Task: estimate the HSE12s result for Au$_3$PdTi$_8$V$_4$ in Cm (remark: doubtful: it includes the strain energy of another functional's geometry).
Answer: enthalpy of mixing ΔH$_{mix}$ from the Ama2 end members Ti$_2$VAu and Ti$_2$VPd -2.708 meV atom⁻¹